With GGA-PBE, we obtain for rock-salt rubidium chloride [Fm-3m] (-1.5% biaxial strain in the (001) plane) an energy relative to the unstrained structure of 2.009 meV atom⁻¹ and a mean in-plane stress (negative in compression) of -0.599 GPa.